First-principles data

With GGA-PBEsol, we obtain for CrCoPt<sub>2</sub> in P4/mmm ((001) in-plane biaxial strain of +4.5%, no out-of-plane cell relaxation) (remark: doubtful) a density of states within about 0.2 eV of the Fermi level of 1.221 states/eV per atom, a mean Fermi velocity of 2.342 10⁵ m/s, a spin polarisation near the Fermi level of 92.19 %, a largest spin moment on one atom of 2.888 μB, an energy relative to the unstrained cell of 78.36 meV/atom and a mean in-plane stress, positive in tension of 18.39 GPa. With r²SCAN, we obtain for IrS2 in P42/mnm a density of states within about 0.2 eV of the Fermi level of 0.843 states/eV per atom. With vdW-DF3-opt1, we obtain for TiCo4Al3 in P4/mmm (+2.4% biaxial strain in the (110) plane) a density of states within about 0.2 eV of the Fermi level of 0.592 states/eV per atom. With DFT-LDA, we obtain for Sc<sub>4</sub>AsS<sub>4</sub> in C2/m (+4.5% [100] uniaxial strain) a density of states within about 0.2 eV of the Fermi level of 0.286 states/eV per atom. Calculations on EuAu in Cmcm (+1.6% isotropic strain within the (001) plane) with r²SCAN yield a density of states within about 0.2 eV of the Fermi level of 1.153 states/eV per atom, a mean Fermi velocity of 2.680 10⁵ m/s, a spin polarisation near the Fermi level of 56.13 %, a largest spin moment on one atom of 6.560 μB, an energy relative to the unstrained cell of 2.068 meV/atom and a mean in-plane stress, positive in tension of 0.877 GPa. Calculations on BaBiF<sub>6</sub> in R-3m (at 8 GPa) with M11-L yield a density of states within about 0.2 eV of the Fermi level of 0.434 states/eV per atom. Calculations on CaPdAgPb<sub>2</sub> in I-4m2 with GGA-PBEsol yield a density of states within about 0.2 eV of the Fermi level of 0.488 states/eV per atom. With MVS, we obtain for Nd<sub>3</sub>FeSn in Pm-3m (in the unit cell of Sc<sub>3</sub>FeSn) (remark: doubtful) a density of states within about 0.2 eV of the Fermi level of 1.419 states/eV per atom, a spin polarisation near the Fermi level of 69.68 % and a largest spin moment on one atom of 3.280 μB.